1. bare TiN(100), inhibitor layer of benzenethiol (bound by PhSH → C6H5S* + ½ H2), 1.78 nm² cell: RPBE//r2SCAN+rVV10 (remark: r2SCAN+rVV10 missed its lab check on layers' densities and losses) areal density at saturation (limit: no sites left, or further molecules bound more than 1.1 eV less strongly than the first) 3.4 molecules per nm²
2. bare tungsten(110), inhibitor layer of pyridine (bound by pyridine → C5H4N* + ½ H2), in-plane cell area 1.48 nm²: RPBE//r2SCAN+rVV10 (remark: r2SCAN+rVV10 missed its lab check on layers' densities and losses) areal density at saturation (limit: no sites left, or further molecules bound more than 2.0 eV less strongly than the first) 4.7 molecules per nm²
3. amorphous HfO2 with 6.7 OH per nm², inhibitor layer of 3-hexyne (bound by hexyne + H* → C6H11*), 1.19 nm² cell: optB88-vdW//r2SCAN+rVV10 (remark: r2SCAN+rVV10 missed its lab check on layers' densities and losses; one patch of a glass that a learned potential made; this layer may not form) areal density at saturation (limit: no sites left, or further molecules bound more than 0.5 eV less strongly than the first) 2.5 molecules per nm²
4. a-Si3N4 with 4.3 NH2/nm² and 4.3 NH/nm², inhibitor layer of hexanethiol (bound by HexSH → C6H13S* + H*, opening a bond of the surface), in-plane cell area 1.16 nm²: r2SCAN+rVV10 (remark: this method missed its lab check on layers' densities and losses; one patch of a glass that a learned potential made; sensitive to the site; the slab has a lower form; this layer may not form) areal density at saturation (limit: no sites left, or further molecules bound more than 1.0 eV less strongly than the first) 2.6 molecules per nm²
5. amorphous SiO2 with 4.1×10¹⁴ OH/cm², inhibitor layer of imidazole (bound by imidazole → imidazole*), in-plane cell area 1.45 nm²: rev-vdW-DF2//r2SCAN+rVV10 (remark: r2SCAN+rVV10 missed its lab check on layers' densities and losses; one patch of a glass that a learned potential made; the slab has a lower form; this layer may not form) areal density at saturation (limit: no sites left, or further molecules bound more than 0.5 eV less strongly than the first) 4.1 molecules per nm²